DFT results

r2SCAN-D4/SMD//B3LYP-D4 with no outer waters predicts that the aqueous conversion of [Pb(H3SiO4)2(H2O)2] (distorted seesaw, singlet, ligand bound by 2 O, protonated at O ×6) to [Pb(H3SiO4)(H4SiO4)(OH)(H2O)] (seesaw, singlet, ligand bound by 1 O and 1 OH, protonated at O ×6 and coordinated O) (balanced by liquid water; ligand, in any protonation state: silicate) (remark: not checked against measurements) has a standard free energy change ΔG° at 25 °C of 4.4 kJ mol⁻¹.

ωB97M-V/SMD//B3LYP-D4 with no outer waters predicts that the aqueous conversion of [TaO(C6H5O7)(OH)2]²⁻ (distorted octahedral, singlet, ligand bound by 1 alcohol O and 2 carboxyl O, protonated at carboxyl O) to [Ta(C6H4O7)(OH)3(H2O)]²⁻ (pentagonal bipyramidal, singlet, ligand bound by 1 alcohol O and 2 carboxyl O) (balanced by liquid water; ligand, in any protonation state: citrate) (remark: not checked against measurements) has a standard free energy change ΔG° at 25 °C of 27.8 kJ mol⁻¹.

ωB97M-V/SMD//B3LYP-D4 with no outer waters gives the aqueous conversion of [Ni(NH3)3(H2O)3]³⁺ (octahedral, doublet) to [Ni(NH3)3(H2O)3]³⁺ (octahedral, quartet) (remark: not checked against measurements) a standard free energy change ΔG° at 25 °C of 98.0 kJ mol⁻¹.

LC-ωPBE-D3(BJ)/SMD//B3LYP-D4 with no outer waters predicts that the aqueous conversion of [Bi(C2H7O7P2)(H2O)7]²⁺ (dodecahedral, singlet, ligand bound by 1 phosphoryl O, protonated at alcohol O and phosphoryl O ×3) to [Bi(C2H7O7P2)(H2O)5]²⁺ (capped trigonal prismatic, singlet, ligand bound by 2 phosphoryl O, protonated at alcohol O and phosphoryl O ×3) (balanced by liquid water; ligand, in any protonation state: 1-hydroxyethane-1,1-diphosphonate) (remark: not checked against measurements) has a standard free energy change ΔG° at 25 °C of -11.0 kJ mol⁻¹.